Computed values

tetragonal ordered W0.75Mo0.25Se3 [P4/mmm] by PET-MAD-S 1.6 (machine-learned potential) (remark: without LO-TO splitting) -> highest optical phonon frequency at Γ 286 1/cm